Co3Cr4(PO4)6 (P-1), (001) surface, ending in O over Cr, O and P, from the bulk band edges by r2SCAN+U => E_vac − E_VBM 6.72 eV
tetragonal Cu2 O4 Sr1 (I41/a), V_Sr by r2SCAN with HSE06 band edges (remark: further charges may be stable) => E(2+/0) - E_VBM 0.77 eV, E_CBM - E(2+/0) 1.54 eV, E(0/2−) - E_VBM 1.25 eV, E_CBM - E(0/2−) 1.07 eV
InAl3P4 (P-43m), Ce on In's site by r2SCAN with HSE06 band edges => E_ZPL (electron capture, initial charge +1) 1.83 eV, reorganization energy for electron capture by the q = +1 defect 0.12 eV, emission peak energy for radiative electron capture in charge state +1 1.71 eV, full width at half maximum of the emission band at room temperature for electron capture at charge +1 0.19 eV
Tb(HCO2)3 (R3m), (11-20) surface, ending in O over H, C and O, from the bulk band edges by DFT-HSE06 (remark: 4f levels left out) => electron affinity χ 1.63 eV
chalcopyrite ZnSiAs2(001), outermost layer half a plane of As, subsurface ZnSi, from the bulk band edges by DFT-r2SCAN => E_vac − E_VBM 5.40 eV
orthorhombic Si4 Ta3 Ti3(113) (Amm2), outermost layer Ta, subsurface Ti and, on the other side, outermost layer Ti, subsurface 2 Si by DFT-r2SCAN => average surface formation energy 2.38 J m-2, isotropic part of the mean tensile surface stress 2.1 N/m
cubic Ca3 F8 Sr1(221) (Pm-3m), outermost layer half a plane of F, subsurface SrCa, from the bulk band edges by DFT-HSE06 => E_vac − E_VBM 8.93 eV
tetragonal Ba3 Br1 In1 Se4 (I4/mcm), vanadium on the In site by r2SCAN+rVV10 with HSE06 band edges => E_ZPL (electron capture, initial charge +1) 1.65 eV, reorganization energy for electron capture by the q = +1 defect 0.61 eV, mean energy of the phonons coupled to electron capture by a center of charge +1 22 meV, lower bound on the Huang–Rhys factor S for electron capture in charge state +1 27.3, classical NMP barrier (e⁻ capture, initial charge state +1) 0.44 eV, emission peak energy for radiative electron capture in charge state +1 1.03 eV
TaRhTe2 (P21/c) by r2SCAN+rVV10 => formation energy from the elements -0.45 eV/atom
monoclinic Ir1 S8 Sn3 (C2/m) by r2SCAN+rVV10 => E_exfol 21.1 meV/Å², E_exfol/atom 82 meV per atom, exfoliation energy relative to a lower-energy bulk stacking 22.1 meV/Å², Fermi-level DOS of the isolated layer 0.54 per eV per atom
triclinic Bi6 O20 P4 Sr1 (P-1), V_Bi, crystallographic site 2i, (x, y, z) = (0.33, 0.13, 0.51) by DFT-HSE06 => E(2+/1+) - E_VBM 0.39 eV, E_CBM - E(2+/1+) 4.54 eV, E(1+/3−) - E_VBM 1.48 eV, E_CBM - E(1+/3−) 3.45 eV
Co2Mn0.25Zr0.75Sn (Fm-3m), random mixed crystal by DFT-r2SCAN => mixing energy 24.6 meV per atom, ΔH_mix/[x(1 − x)] 0.525 eV per shared site, total spin moment per atom 0.69 μB per atom, mass per unit volume 8.91 g/cm3, deviation from Vegard's law, (V − V_Vegard)/V_Vegard 0.5 %
clinopyroxene CaZnGe2O6 (C2/c) by DFT-r2SCAN => theoretical Eg (direct) 3.35 eV
cubic Ca1 Cu3 O4(111) (Pm-3n), outermost layer half a plane of Ca, subsurface Cu3O4, from the bulk band edges by DFT-r2SCAN => electron affinity χ 4.17 eV
orthorhombic Li1 Nd1 O6 Ti2(010) (Pmc21), outermost layer 2 O, subsurface O and Li by DFT-r2SCAN => surface energy γ 1.19 J m-2
tetragonal Ba3 Mo2 O7(105) (I4/mmm), outermost layer O, subsurface half a plane of O, O and Ba, from the bulk band edges by r2SCAN+U => electron affinity χ 3.18 eV